{"formula": "Si–Ir pair (neutral atoms, isolated)", "case": "lowest electronic state found, classical scattering, repulsive part of the potential, vs. center-of-mass energy", "xc": "scalar-relativistic Hartree-Fock", "remark": "not checked against measurements", "diffusion cross section at 100 eV [Å²]": 3.93, "diffusion cross section at 300 eV [Å²]": 2.46, "diffusion cross section at 1000 eV [Å²]": 1.29, "diffusion cross section at 3000 eV [Å²]": 0.657}
{"formula": "sulfur at the Σ5 (210)[001] symmetric tilt grain boundary in fcc iridium", "case": "solute at the most compressed Ir site of the GB, 1 atom per 0.83 nm²", "xc": "r2SCAN", "remark": "this method missed its lab check", "segregation energy from substitutional solution in bulk iridium (negative when the solute is bound) [eV]": -0.27}
{"formula": "wz-ZnO with a cation-site Mg concentration of 50%", "case": "unstressed, one Zn24Mg24O48 SQS, uniform polarity inversion across the flat-layer hexagonal state", "xc": "r²SCAN+rVV10", "Psp (half the switching charge along c) [μC cm⁻²]": 80.6, "anion switching displacement relative to the cations (mean) [angstrom]": 1.177, "effective anion charge averaged over the switching path [e]": -2.00}
{"formula": "GaN(0001), with three F for every four top Ga atoms", "case": "top Ga atom (originally bonded to 3 N and 3 F) carrying 1 acac (the surface has 1 F fewer), surface area of 1.40 nm² per cell", "xc": "r²SCAN+rVV10", "remark": "the polar slab has an unscreened field", "Bader net atomic charge (NAC) of Ga [e]": 1.83, "total net charge on the ligands (Bader) [e]": -0.56, "outward relaxation of the Ga atom [angstrom]": -0.01, "shortest gallium–surface bond length [angstrom]": 1.95, "no. of Ga-surface bonds left": 3}
{"formula": "ferroelectric o-phase (Pca21) Hf0.5Zr0.5O2 (111) layer between two grounded Ru (0001) contacts", "case": "6 cation monolayers, chemically ordered, hcp Ru epitaxially strained to the film, sharp interfaces, monodomain, P referenced to Fm-3m fluorite, 1/2 ML H added at the top interface (1 ML = one per outermost cation), P pointing up", "xc": "PBEsol with a finer k-mesh on r²SCAN+rVV10 geometries", "remark": "not checked against measurements; includes any change in the interface's reconstruction", "energy change from the stoichiometric interface (relative to H2 at 0 K, uncorrected) [eV per H added]": -0.59}
{"formula": "the reaction Rh(CH2CHCH2)(CO)2* → Rh(CH2CHCH)(CO)2* + H* on Al/Rh-terminated RhAl(110)", "xc": "rev-vdW-DF2", "C-H bond length in the transition state (breaking bond) [angstrom]": 1.64, "transition-state imaginary-mode wavenumber with immobile slab atoms, sign dropped [cm^-1]": 757, "net charge on the adsorbate at the saddle point (Bader partitioning) [e]": -0.94, "E_ZPE(TS) − E_ZPE(IS) [eV]": -0.20}
{"formula": "Ti(NH)Cl adsorbed on N/Ti-terminated TiN(100)", "xc": "r²SCAN+rVV10//rev-vdW-DF2", "remark": "the same calculation in rev-vdW-DF2 missed its lab check", "formation energy w.r.t. Ti(s) + HCl(g) + NH3(g) + H2(g) [eV]": -2.72}
{"formula": "H at an interstitial site in amorphous In-Sn-Zn oxide (In:Sn:Zn = 3:1:2 at. ratio)", "case": "number of atoms: 145, sample index: 1, Fermi level: CBM, reference: ½H2", "xc": "DD-PBE0", "remark": "a learned potential made the glass; not checked against measurements", "ΔEf of the most stable configuration among the sites, q = +1 [eV]": -0.97, "most-stable-site formation energy (charge -1, only hydridic H counted at -1) [eV]": 0.82}